Calculated properties

HSE06 on r2SCAN geometries gives an O atom (bonded to 1 In and 3 Zn; 2.98 Å from the defect) at an O vacancy with one H 3.6 Å away (charge -1; as H on metal; the missing O was bonded to 3 In and 1 Ga; the metals nearest to the vacant site are Zn at 1.5 Å, Ga at 1.6 Å, In at 2.5 Å, Zn at 2.8 Å and Zn at 3.5 Å) in amorphous phase of In-Ga-Zn-O with 3:1:2 cation stoichiometry (remark: such values missed their lab check; a learned potential made the glass; it may ionize in a larger cell; metals trap two of the electrons, and in HSE06 such forms are almost never as stable as charge +1) a C_Q(¹⁷O) of 2.14 MHz.
rev-vdW-DF2 gives H2 on Ru(0001) precovered with C8H12 (1,5-cyclooctadiene) at 1.9 per nm² (1.59 nm² cell, cod: 1,5-cyclooctadiene) (remark: an adsorbed state may be short-lived; only a state on top of the layer, and a chemisorbed one may have been missed) a H–H bond distance in the adsorbate of 0.76 Å.
G0W0@ωB97X-D3(BJ)//ωB97X-D3(BJ) predicts that gaseous ZnCl(OSiH3) (name: chloro(siloxo)zinc) has an ionization energy of occupied level 1, counted from the highest, degenerate levels grouped of 11.3 eV.
rev-vdW-DF2 predicts that subsurface F interstitial in Ru/Si-terminated RuSi(110) with the CsCl structure (7 F adatoms per cell (9.6 nm⁻²), the most weakly bound one moved to its preferred site between 2.15 and 4.3 Å deep while the rest remain adsorbed) has a F vibrational frequency (lowest of three modes, frozen lattice) of 261 cm-1, a middle of the three vibrational frequencies of F (host atoms fixed) of 284 cm-1 and a frozen-host frequency of the hardest of the three vibrational modes of the fluorine atom of 558 cm-1.
HSE predicts that Ti on Hf's site next to a vacancy of Si in HfSiO4 in I41/amd (charge -3, spin 1/2, about Cs symmetry, nucleus: Hf with 8 O at 2.05 to 2.27 Å, 2.05 Å from the atom with the most spin) (remark: the isotropic part lacks core polarization) has a hafnium-177 hyperfine interaction tensor eigenvalue closest to zero of -4.74 MHz, a hafnium-177 hyperfine interaction tensor eigenvalue with the middle absolute value of -12.1 MHz and a ¹⁷⁷Hf A-tensor eigenvalue of largest magnitude of -12.4 MHz.
PBEsol on r2SCAN geometries predicts that Bi migration by the vacancy mechanism in IrSi in Pnma (on Si's site, paired with a vacancy of Si, axes b < a < c, rich limits set by the pure elements or spontaneous vacancies, ignoring other compounds) (remark: the same calculation in r2SCAN missed its lab check; an upper bound; diffusion in real samples may be far faster) has an Ea for diffusion, equilibrium cv, Ir-rich of 3.09 eV and an Ea for diffusion, equilibrium cv, Si-rich of 4.55 eV.
harmonic transition-state theory on rev-vdW-DF2 predicts that *SiF3N(CH3)2 → *N(CH3)2 + *SiF3 on the Si-terminated (110) facet of Mo5Si3 (remark: this method missed its lab check on barriers; DFT didn't follow the whole path) has a log10 of the forward rate constant in s⁻¹ at 200 °C of 7.5, a log10 of the forward rate constant in s⁻¹ at 300 °C of 8.1, a log10 of the forward rate constant in s⁻¹ at 400 °C of 8.5, a lg(k_rev/s⁻¹) at 300 °C, site-normalised, unit coverages of -0.1 and a reactive sticking coefficient at 300 °C (log10) of -4.7.
r2SCAN+rVV10 gives a loss peak (mostly the C-C stretch of CH3 bonded to C) in the infrared difference spectrum (after less before, reacting groups only, field normal to the surface, 20 cm-1 line width) of the step (O)2Hf(NEtMe)2* + H2O → (O)2Hf(NEtMe)(OH)* + HNEtMe (earlier: Hf(NEtMe)4 binds at O-H and loses NEtMe as HNEtMe, then the grafted group loses NEtMe as HNEtMe to another O-H) on amorphous SiO2 with a surface OH density of 4.1 nm⁻² (1.5 nm² supercell) (remark: such values missed their lab check in r2SCAN+rVV10; one small patch, and a learned potential made the glass; the product may have lower forms) a harmonic wavenumber of 1047 cm-1.
rev-vdW-DF2 gives the band of the Si-H stretch of SiH bonded to Ge and two Si (one mode per cell) beside the reacting site before the step Si2H6(g) → Si2H5* + H* (at two bonded surface atoms (bare Si and bare Ge)) on otherwise H-terminated Si(110) (1.3 nm² supercell) an average length of the bonds undergoing the stretching vibration of 1.511 Å.
HISS gives substitutional F at the O site in amorphous InGaZnO4 (substitutional on O, original coordination Ga 1.93 Å / Zn 1.95 Å / Ga 1.97 Å) (remark: a learned potential made the glass; not checked against measurements; one site in one model) a Fermi level, counted upwards from the conduction band minimum, at which the ion takes two electrons and parts into a neutral O vacancy and a distant ion (charge +1) of 0.53 eV.
HSE gives a divacancy (V2) in cubic diamond (C) (charge -1, spin 1/2, about Cs symmetry, nucleus: C with 3 C at 1.49 to 1.51 Å, 3.04 Å from the atom with the most spin, mean of 2 alike) (remark: may be spin-contaminated) a smallest-magnitude principal value of the ¹³C hyperfine tensor of -156 MHz, an intermediate-magnitude principal value of the ¹³C hyperfine tensor of -157 MHz, a largest-magnitude principal component of the carbon-13 HFC tensor of -326 MHz and a part of the ¹³C hyperfine constant a_iso due to core-electron spin polarization of 64.4 MHz.
harmonic transition-state theory on rev-vdW-DF2 gives the reaction Al(N(CH3)2)2(CH3)* → Al(N(CH3)2)(CH3)* + N(CH3)2* on Al-terminated Al3Ti(110) precovered with 8.6 C per nm² (1.4 nm² surface supercell) (remark: this method missed its lab check on clean surfaces' barriers; the layer has a lower arrangement that the search missed; the surface itself rearranges; counts from the reactant's rearranged layer; may include a further rebuilding of the surface; any barrier to entering the layer is left out) a common logarithm of the reaction probability per surface collision from the gas phase at 300 °C, layer blocking not included of 0.0.
HSE gives Ge on In's site next to Mg on In's site in bixbyite In2O3 in Ia-3 (in its lowest form at each charge) (remark: not checked against measurements) a defect relaxation volume for q = 0 of -14.9 Å3, a lowest (most negative or least positive) strain derivative of the formation energy among defect orientations, (001) biaxial tension, q = 0 of 155 meV/%, a max. slope of formation energy vs. (001) biaxial tensile strain across orientational variants of the defect, charge 0 of 167 meV/%, a dE_f/dε for uniaxial stress ∥ [110] (ε > 0 in tension, q = 0, min. over orientations) of 32 meV/% and a strain derivative of the defect formation energy for uniaxial stress along [110] (tensile strain positive), charge state 0, maximum over defect orientations of 81 meV/%.
r2SCAN + T-matrix and Boltzmann transport gives iron incorporated on the zirconium sublattice in monoclinic ZrO2 in P21/c, no. 14 (q = -1, 5 unpaired e⁻, directional avg., excl. free-carrier scattering) (remark: this method missed its lab check on dopants that give free carriers; the defect's scattering is probably a little low; leaves out scattering by the defect's spin or reorientation; the host's anharmonic force constants fit less well than usual) a concentration of defects at which the phonon thermal conductivity at 300 K falls by 10% of 6.1e+19 cm^-3.
r2SCAN+rVV10 gives the reaction Si-N + HBr → Si-Br + H-N of one molecule with one Si-N bond in H-containing amorphous SiBCN (8 at.% H, simulated as Si28B24N54C8H10) (at one 1.67 Å bond picked as typical, with the attacked Si bonded to 3 N and 1 C, and the leaving N to 3 Si at angles of 124° and 140° to the bond, before the molecule comes) (remark: the glass is a bond-switching model) a Bader charge on the attacked Si atom of 2.98 e and a leaving N Bader charge of -2.33 e.
RPBE//r2SCAN+rVV10 gives F adsorbed on clean Cu(100), coverage 11.8 nm⁻² (surface unit cell of 1.01 nm²) (remark: a rebuilt layer, which a real surface needn't reach; r2SCAN+rVV10 missed its lab check on level shifts) a work function (WF) of 6.30 eV and a Δφ vs. the unmodified surface of 1.96 eV.
r2SCAN-D4/SMD//B3LYP-D4 gives HCl + Hf(OH)3(NHHfF3) → HfF3Cl + Hf(OH)3(NH2) (in water) (undissociated solutes at 1 mol L⁻¹ in pure water, no explicit solvent molecules) (remark: checked against only a few measurements) a G(products) − G(reactants) at 25 °C of -73.0 kJ mol⁻¹.
LDA predicts that anatase TiO2 with 1 P for Ti and 1 N for O in 16 formula units (lowest arrangement found, stress-free, space group P1, the ideal anatase cell's axes a ≤ b) (remark: not checked against measurements; the cell is polar, so this may be a frozen ferroelectric's response; includes local shifts around the defects) has an ionic polarisation using formal charges of 10.3 μC/cm².
HSE predicts that V_O–N complex near the a-Al2O3/a-InGaZnO4 interface (1.2 angstroms inside the Al2O3 (amorphous) from interface 1) (remark: one site in one model; the passivant doesn't stay bonded at the defect; includes a wider rearrangement of the stack; an unsure charge correction; its depth differs with its charge; this method missed its lab check) has a trap energy ET − EV for the +5/+4 transition, with respect to the a-InGaZnO4 valence band of 1.02 eV.
PBEsol ΔSCF on r2SCAN+rVV10 geometries gives an O atom (bonded to S) of intact adsorbed MeSO3H on clean TiN(100) (surface coverage 0.86 nm⁻²) (remark: not checked against measurements; at best metastable, as a reacted form is lower; the hole is probably overscreened in this small cell; a charge-transfer final state, so the main line may lie higher) a core-level O 1s binding-energy shift (relative to O bonded to S in gaseous MeSO3H, 1.43 Å from its heavy neighbour, after adding the adsorbate-free surface's work function) of -1.77 eV.
r2SCAN+rVV10 gives rock-salt ZnO doped with 41.7 at.% Ca (cation basis) (fully relaxed Zn28Ca20O48 supercell, one special quasi-random structure) (remark: this method missed its lab check) a relative energy (wurtzite phase = 0) of -43.5 meV per formula unit.
HISS gives bismuth incorporated on the silicon sublattice in sinoite (Si2N2O) (total spin moment of 1 μB in the 0 charge state and 0 μB in the -1 charge state) (remark: such barriers missed their lab check, and real ones can be far lower) a classical barrier for hole capture at charge state -1 (configuration-coordinate diagram) of 1.15 eV and a hole capture barrier from Marcus theory (initial charge state -1) of 0.64 eV.
PBE0-D3(BJ)/SMD//B3LYP-D4 gives the aqueous GaF2(H2O)-OGa(OH)2(H2O) + H2O2 reaction (Ga–O cleaved, etchant O–O bond preserved, Ga2O3 cluster model) (3 additional explicit H₂O, etchant at 1 mol L⁻¹, path starting with binding of the new group at the metal center) (remark: this method missed its lab check; the metal has fewer neighbors than in many solids, so may react far more easily than its film; the metal may hold too few waters; ωB97M-V's barriers on metals are below measured ones; forms with a further bridge, which can be much lower, were left out) a log10 of the Eyring rate constant per bond (s⁻¹) at 25 °C and 1 M etchant of 4.8.
HSE06 ΔSCF on HSE06+D3(BJ) geometries gives an added F atom (bonded to 1 H at 1.02 Å; 0.9 Å into the amorphous SiO2 from the interface) at an S vacancy with added 2 F (charge 0; 0.8 Å into the monolayer MoS2 from the interface) in a stack of amorphous SiO2 on monolayer MoS2 (remark: atoms' shifts narrowly missed their lab check; one small model of the interface) a F 1s binding energy referenced to the valence band maximum of monolayer MoS2, single-line calibrated of 681.69 eV.